Calculated properties

Formula & Space group & System & Theory & Remark & Result \\
\hline
bare monoclinic-phase HfO2(-111) & - & reaction AlMe2(OiPr) → AlMe(OiPr)* + Me* (dissociative adsorption), lateral cell size 1.31 nm² & RPBE//r²SCAN+rVV10 & r2SCAN+rVV10 missed its lab check on barriers; a lower path may exist & intrinsic activation energy (adsorbed state to transition state) 0.83 eV; ΔE‡ relative to separated reactants -0.64 eV; reverse barrier 0.24 eV \\
SrF2(111) & - & reaction Sr* + F* + HCOOH(g) → Sr(HCOO)* + HF(g) at a top Sr atom (originally bonded to 7 F), 1.29 nm² cell & RPBE//r²SCAN+rVV10 & not checked against measurements & ligand uptake energy (negative = exothermic) 0.43 eV \\
AlAs & F-43m & recoiling As atom, bonded to 4 Al, 144-atom cell at 0 K, kicked about 3° off [100], 52° from pointing at a bonded neighbour, on a line that passes 1.9 Å from the Al atom 4.3 Å ahead & r²SCAN molecular dynamics & not checked against measurements & E_stored (relaxed defects, E_PKA = 13.1 eV) 5.72 eV; E_stored (relaxed defects, E_PKA = 14.3 eV) 7.82 eV \\
reaction Hf(cyclo[CCHCHCHCH])(CH3)2(Cp)* → Hf(CH3)2(Cp)* + cyclo[CCHCHCHCH]* on Si-terminated HfSi(210) (axes b < c < a) & - & - & optB88-vdW//rev-vdW-DF2 & this method puts whole depositions too far uphill; an adsorbate's ring lies on the surface, and has nearly left its metal & reaction energy E_rxn, non-interacting separate adsorbates -0.67 eV \\
GaN & - & Zn substituting for Ga adjacent to B substituting for Ga (Zn_Ga–B_Ga), charge 0, spin 1/2, about C1 symmetry, nucleus: Ga with 4 N at 1.94 to 1.96 Å, 3.5 Å from the atom with the most spin & HSE06 & the isotropic part lacks core polarization & smallest-magnitude principal value of the ⁶⁹Ga hyperfine tensor -8.76 MHz; ⁶⁹Ga A-tensor eigenvalue of intermediate magnitude -10.0 MHz; largest-magnitude principal value of the ⁶⁹Ga hyperfine tensor -10.3 MHz \\
substitutional P on the Ta site in amorphous TaB2 & - & site average & RPBE on r²SCAN geometries & not checked against measurements; a learned potential made the glass; some hops differ from the host atom's; only 2 sites gave a value; sites were chosen for an easy hop of the host's atom & ΔQ relative to Ta self-diffusion (ΔEm − Eb, vacancy mechanism, Eb > 0 for attraction) -1.87 eV \\
C on Ga's site with added H near the interface of Si3N4 on the polar faces of GaN & - & Si3N4/GaN interface 1, gallium-polar (0001) orientation of the GaN, 0.5 Å into the GaN & TASK & one site in one model; includes a wider rearrangement of the stack; the same calculation in HSE06 missed its lab check & energy of the +2/0 transition level relative to the valence-band edge of GaN 1.69 eV; energy of the 0/-1 transition level relative to the valence-band edge of GaN 2.84 eV \\
bare Ta(110) & - & surface Ta atom (bonded to H and 10 Ta; level with the adsorbate-free surface's top heavy atom; one of 2 alike) beside reacted MgCp2 (split into C10H8Mg (on Ta) and 2 × H (on Ta)), coverage 0.81 per nm² & r²SCAN on r²SCAN+rVV10 geometries & other products may be lower & Ta Bader charge (ground state) 0.09 e; final-state Bader charge of Ta, including the core-hole charge -0.62 e; range (max − min) of Ta 4f7/2 shifts over like atoms in the initial-state approximation 0.06 eV \\
gas-phase oxidative addition Ir(hfac)(CO)2 + HI → IrH(hfac)I(CO)2, hfac = 1,1,1,5,5,5-hexafluoropentane-2,4-dionate & - & hfac: hexafluoroacetylacetonate & PBE0-D3(BJ)//ωB97X-D3(BJ) & the same calculation in ωB97M-V missed its lab check on activation energies & Δ‡H at 298 K (singlet PES, referenced to separated reactants) 17.6 kJ mol⁻¹ \\
α-quartz SiO2(10-10) with 7.6 vicinal silanols per nm² & - & etch step (*O)SiF3 + HF(g) → *OH + SiF4(g) (HF breaking the last Si-O back bond; once the site has reacted with 2 HF), 1.31 nm² cell & HSE06-D3(BJ)//r²SCAN+rVV10 with a CCSD(T) cluster correction & r2SCAN+rVV10 missed its lab check on barriers & barrier height ΔE‡ above the adsorbed pre-reaction complex 1.48 eV; E(TS) − E(separated reactants) 0.92 eV; reverse activation energy relative to the adsorbed products 1.41 eV \\
zinc-blende InP & F-43m & Cr on In's site, neutral, 3 unpaired electrons & r²SCAN + T-matrix and Boltzmann transport & this method missed its lab check; leaves out scattering by the defect's spin or reorientation; rough, as its electronic state depends on the k-points & phononic thermal conductivity at 300 K with 1 × 10¹⁷ defects per cubic centimeter 63.3 W/mK; phonon thermal conductivity at 300 K and a defect density of 1 × 10¹⁸ cm⁻³ 57.0 W/mK; κph (T = 300 K, n_def = 1 × 10¹⁹ cm⁻³) 35.6 W/mK; phononic thermal conductivity at 300 K with 1 × 10²⁰ defects per cubic centimeter 12.1 W/mK \\
non-crystalline In–Ga–Zn oxide with [In]:[Ga]:[Zn] = 3:2:1 & - & In atom (bonded to 5 O at 2.07 to 2.32 Å), pristine structure from quench run 6 & LAK on r²SCAN geometries & such values missed their lab check, which had only other elements; a learned potential made the glass & ¹¹⁵In quadrupolar coupling constant C_Q 264 MHz \\